With PBEsol, we obtain for a (001) surface slab of Ca-Pt-Au compound Ca4PtAu (thickness ≈ 11 Å, indices referred to the ordered cell, Sr substituted for the outermost Ca) a D(E) averaged from about 0.2 eV below to about 0.2 eV above EF of 0.645 states/eV per atom.
With MACE-MPA-0 (machine-learned potential), we obtain for a neutral K vacancy (V_K) in potassium gold selenide K3AuSe2 in #167 (24-atom cell, chemical potentials of the pure elements) a formation energy of 1.87 eV.
With PBEsol, we obtain for Pd2CoNiSn8 in I4/mmm (remark: doubtful) a PdNiSn4–PdCoSn4 mixing energy (P4/mmm endmembers as reference) of 2.718 meV/atom.
Calculations on P incorporated on the O sublattice (P_O) (3-fold site) in tilasite (CaMgAsO4F) (12.5% P doping) with PBEsol yield a total spin magnetic moment of the cell of 1 μB and a largest atomic spin magnetic moment of 0.382 μB.
Calculations on the titanium vanadium nitride Ti4VN4 in #87 with SevenNet-l3i5 (machine-learned potential) (remark: without LO-TO splitting) yield a top zone-centre optical mode of 599 cm^-1.
With HSE06, we obtain for the (001) surface plane of magnesium sulfide MgS2 in #205 (6.1-Å-thick slab) a surface energy γ of 0.37 J m⁻².
With PBEsol, we obtain for the zinc nitride ZnN6 in #5 an isotropic shear modulus μ (Hill approximation) of 7.43 GPa, an E_VRH of 19.42 GPa and a Voigt-Reuss-Hill Poisson ratio ν_VRH of 0.306.
With PBEsol, we obtain for Pb substituting for Ge in L12 Ni3Ge in Pm-3m (1 in 8) an energy of substitution of 2.17 eV.
Calculations on AgTeF6 in #225 with r2SCAN yield a ΔHf of -1.90 eV atom⁻¹.
With PBEsol, we obtain for the hafnium oxide Hf2O in #58 an incompressibility of 183 GPa.
Calculations on the (001) surface plane of La-Ag-Zn compound LaAgZn2 in #62 (5.1-Å-thick slab) with r2SCAN yield a D(E) averaged from about 0.2 eV below to about 0.2 eV above EF of 0.847 states/eV per atom.
Calculations on Cu incorporated on the Pd sublattice (Cu_Pd) in zirconium palladium indium antimonide Zr2Pd2InSb in #122 (1 out of 8) with HSE06 (remark: doubtful: it includes the strain energy of another functional's geometry) yield an energy of substitution of 2.01 eV.
With PBEsol, we obtain for the (100) surface of Pt7Sn3 in C2/m (7.6 Å film) a D(E) averaged from about 0.2 eV below to about 0.2 eV above EF of 0.483 states/eV per atom.
Calculations on Se incorporated on the Te sublattice (Se_Te) in La2PTe in #166 (1 out of 7) with r2SCAN yield a cell length a of 4.365 Å, a length of lattice vector c of 22.20 Å, a mean dopant–neighbour distance over the 6 closest atoms of 3.202 Å and a relative variation of the volume per atom of -1.185 %.
Calculations on the (110) surface of V8Au in I4/mmm (6.3 Å film) with r2SCAN yield a surface energy γ of 3.26 J m⁻².
Calculations on the Fe-Ni-Ir-Ga compound Fe5NiIr5Ga in #1 with PET-OMat-S (machine-learned potential) (remark: not the ground state) yield a ΔHf of -0.08 eV atom⁻¹.
With HSE06, we obtain for the cesium rubidium telluride CsRbTe3 in #36 a calculated energy gap of 1.30 eV.
Calculations on a 2D sheet of 2H-WTe2 (4L) with rev-vdW-DF2 yield an electron affinity (EA) of 3.96 eV.
With r2SCAN+rVV10, we obtain for the (110) surface plane of Hf-Au compound Hf3Au5 in #123 (12.4-Å-thick slab) (remark: doubtful: it includes the strain energy of another functional's geometry) a surface energy γ of 1.65 J m⁻².
With vdW-DF-cx, we obtain for the zirconium tantalum carbide ZrTaC2 in #129 a D(E) averaged from about 0.2 eV below to about 0.2 eV above EF of 0.244 states/eV per atom.
Calculations on Pb incorporated on the As sublattice (Pb_As) (site 1 of 3) in yttrium iridium nickel arsenide Y2IrNi3As4 in #115 (1 out of 16) with HSE06 yield a D(E) averaged from about 0.4 eV below to about 0.4 eV above EF of 0.333 states/eV per atom.
With PET-OMat-S (machine-learned potential), we obtain for a neutral H interstitial in Sc4AsSb3 in Cmmm (32-atom cell, from the pure elements) a formation energy of 0.75 eV.
With SG4, we obtain for the strontium platinum gallium silicide SrPtGa2Si in #42 a volume per atom of 19.3 Å3/atom.
Calculations on a neutral Ge vacancy (site 3 of 5) in Sn5Ge5Si6 in P3m1 (48-atom cell, from the pure elements) with PET-OMat-S (machine-learned potential) yield a formation energy of -0.36 eV.
Calculations on Si incorporated on the Ge sublattice (Si_Ge) (4-fold site) in lanthanum gold gallium germanide La2Au4GaGe3 in #21 (1 out of 9) with r2SCAN yield a cell length a of 6.269 Å, a cell parameter along the b axis of 6.282 Å, a length of lattice vector c of 10.58 Å, a mean dopant–neighbour distance over the 4 closest atoms of 2.517 Å and a relative variation of the volume per atom of -0.548 %.
Calculations on ordered SrTe0.75S0.25 in #221 with HSE06@PBE yield a calculated energy gap of 2.58 eV.
Calculations on Sb incorporated on the Bi sublattice (Sb_Bi) in barium scandium bismuth oxide Ba2ScBiO6 in #225 (1 out of 4) with HSE06 yield a calculated largest energy gap near the Fermi level of 3.628 eV and a calculated E_LUMO − E_HOMO of 3.628 eV.
With PBEsol, we obtain for the rubidium silver carbide RbAgC2 in #123 a stiffness matrix element C44 of 1.88 GPa and a Voigt-Reuss-Hill Poisson ratio ν_VRH of 0.294.
With r2SCAN, we obtain for a neutral Ag antisite on the Sn site (Ag_Sn) (next to 12 Cu) in Ag-Cu-Sn compound AgCu8Sn3 in #5 (calculated in a cell of 48 atoms) a D(E) averaged from about 0.4 eV below to about 0.4 eV above EF of 0.261 states/eV per atom.
With r2SCAN, we obtain for the (100) surface of FePt4Ni4 in I4/mmm (7.8 Å film) a ⟨dNN⟩ of 2.478 Å, a z_max − z_min of the slab's atomic positions of 6.588 Å and a minimum nearest-neighbour distance of 2.388 Å.
In experiments on undoped AgInO2 (α, delafossite, R-3m), the band gap is 1.92 eV. With HISS, we obtain for Re substituting for Ag in delafossite AgInO2 in R-3m (1 in 7) a calculated largest energy gap near the Fermi level of 0.664 eV, a calculated E_LUMO − E_HOMO of 0.664 eV and a total spin magnetic moment of the cell of 4 μB.
Calculations on the (101) surface plane of strontium titanium oxide Sr3Ti2O6 in #139 (11.5-Å-thick slab) with AM05 yield a D(E) averaged from about 0.2 eV below to about 0.2 eV above EF of 0.371 states/eV per atom.